Formula; Case; Theory; Remark; Specific surface energy [J m-2]
half-Heusler ZrRuSb(110) surface; 6.6 Å film; r2SCAN+SOC; doubtful: it includes the strain energy of another functional's geometry; 1.50